Computed values

WAlSe₂S₂ (space group Cmmm) was studied in HSE06 hybrid DFT (remark: doubtful: the cell and its end members may not have kept one structure), where its energy of mixing from WAlS4 and WAlSe4 in the Cmmm structure equals -24.20 meV/atom.